Simulation summary

harmonic transition-state theory on r2SCAN+rVV10//rev-vdW-DF2 gives CHC* + O* → C2* + OH* on Rh(111) (remark: the same calculation in rev-vdW-DF2 missed its lab check on barriers; the slab's lower magnetic state isn't used) a log10(k$_f$/s⁻¹) at 200 °C, per site at unit coverages of -4.2, a log10(k$_f$/s⁻¹) at 300 °C, per site at unit coverages of -1.1, a log10(k$_f$/s⁻¹) at 400 °C, per site at unit coverages of 1.0 and a common logarithm of the rate constant of the back reaction in s⁻¹ per site, at 300 °C and unit coverages of 5.2.